r²SCAN gives Re3IrN (P-6m2) a density of 20.16 g/cm³, an energy above competing phases of 127 meV/atom, a cohesive energy of 6.97 eV/atom and a states at Fermi level of 0.54 per eV per atom.
r²SCAN predicts that YMnFeB2 (I-4m2) has a shear modulus of 93 GPa and a Young's modulus of 224 GPa.
r²SCAN gives tetragonal WMn₃Al₄Si₄ (P4/nmm) a theoretical band gap of 0.00 eV.
r2SCAN+U, by a search for non-collinear orders predicts that monoclinic molybdenum pentoxide (C2/c) has a net moment with spins free to turn of 1.00 μB per formula unit.
r2SCAN+rVV10 gives monoclinic Ag₃RuCl₆ (C2) a volume of 22.5 Å³ per atom.
r²SCAN gives tetragonal Fe₃Co₂Si₂ (P-4m2) a bulk modulus of 193 GPa.
r²SCAN predicts that tetragonal Fe₆PdCuAl₈ (P4/mmm) has a shear modulus of 70 GPa and a Young's modulus of 177 GPa.
Experimentally, B2O3 (Cmc21) has a density of 3.11 g/cm³ (B2O3-II). Experimentally, B2O3 (phase not stated) has a cohesive energy of 6.467 eV per atom (heats of formation). r²SCAN predicts that beta-boron oxide (Cmc2₁) has a density of 3.10 g/cm³, an energy above competing phases of 11 meV/atom and a cohesive energy of 6.71 eV/atom.